Simulation summary

compound	system	theory	remark	potential energy referenced to the undisturbed surface and a distant projectile [eV]
amorphous SiO$_2$ surface with a free OH density of 1.4 nm⁻²	one impact of a neutral 5 eV H atom, incident along the normal, on a line that passes 0.34 Å from O 0.6 Å below the top and 1.46 Å from Si 1.2 Å below the top, slab at 0 K, at the moment of the greatest force on the projectile	RPBE on r²SCAN geometries	not checked against measurements; one trajectory, not a mean; a learned potential made the glass	3.88
Si(100)-(2×1):F with one F per dimer Si atom	one impact of a neutral 25 eV H atom, incident along the normal, on a line that passes 1.31 Å from Si 2.5 Å below the top and 0.63 Å from Si 3.9 Å below the top, slab at 0 K, at the moment of the greatest force on the projectile	r²SCAN	not checked against measurements; one trajectory, not a mean	18.48
bare W(100) slab	one impact of a neutral 8 eV He atom, incident along the normal, on a line that passes 1.08 Å from W at the top and 1.44 Å from W 1.5 Å below the top, slab at 0 K, at the moment of the greatest force on the projectile	r²SCAN	not checked against measurements; one trajectory, not a mean	4.53
(0001) facet of a graphite crystal	one impact of a neutral 14 eV Ar atom, incident at 60° from the normal, on a line that passes 1.74 Å from C at the top and 1.03 Å from C at the top, slab at 0 K, at the moment of the greatest force on the projectile	r²SCAN+rVV10 on r²SCAN geometries	not checked against measurements; one trajectory, not a mean	2.38
adsorbate-free monoclinic HfO$_2$($\bar{1}$11)	one impact of a neutral 25 eV H atom, incident along the normal, aimed at a point 0.1 Å from the highest Hf atom, on a line that passes 1.69 Å from O at the top and 0.10 Å from Hf 0.9 Å below the top, slab at 0 K, at the moment of the greatest force on the projectile	RPBE on r²SCAN geometries	not checked against measurements; one trajectory, not a mean	24.68
bare Si0.5Ge0.5(100), with buckled dimers (p(2×2))	one impact of a neutral 50 eV Ar atom, incident at 75° from the normal, on a line that passes 1.98 Å from Ge at the top and 1.95 Å from Si 0.9 Å below the top, slab at 0 K, at the moment of the greatest force on the projectile	RPBE on r²SCAN geometries	not checked against measurements; one trajectory, not a mean	4.50
bare Pt(111) slab	one impact of a neutral 14.3 eV Xe atom, incident at 45° from the normal, on a line that passes 1.71 Å from Pt at the top and 0.47 Å from Pt at the top, slab at 0 K, at the moment of the greatest force on the projectile	r²SCAN+rVV10 on r²SCAN geometries	not checked against measurements; one trajectory, not a mean	4.52
1L-MoS$_2$	one impact of a neutral 5 eV H atom, incident along the normal, aimed at a point 0.1 Å from the highest Mo atom, on a line that passes 1.77 Å from S at the top and 1.80 Å from S at the top, slab at 0 K, at the moment of the greatest force on the projectile	RPBE on r²SCAN geometries	not checked against measurements; one trajectory, not a mean	5.14
bare Cu(111) slab	one impact of a neutral 5 eV H atom, incident along the normal, aimed at a point 0.1 Å from the highest Cu atom, on a line that passes 0.10 Å from Cu at the top and 1.36 Å from Cu 2.1 Å below the top, slab at 0 K, at the moment of the greatest force on the projectile	PBEsol on r²SCAN geometries	not checked against measurements; one trajectory, not a mean; leaves out the loss to the electrons, which may be larger	4.66
NH$_2$/NH-terminated amorphous Si$_3$N$_4$ after structural rearrangement	one impact of a neutral 5 eV H atom, incident along the normal, on a line that passes 1.12 Å from N 4.2 Å below the top and 0.41 Å from Si 5.2 Å below the top, slab at 0 K, at the moment of the greatest force on the projectile	r²SCAN	not checked against measurements; one trajectory, not a mean; a learned potential made the glass	3.72